DFT results

bilayer of α-In2Se3-type In2S3 (fourfold side up) on α-In2Se3-type In2S3 (fourfold side down) in AbBcA AcBbA stacking, with -4% biaxial strain applied, stacking notation starts at the bottom, capitals mark anions by rev-vdW-DF2 (remark: not checked against measurements; a layer's own planes slip at some shifts, so it may keep its form only by symmetry) -> total energy relative to the AbBcA BaCcB stacking 78.81 meV per unit cell, interlayer distance between facing atomic planes 3.643 Å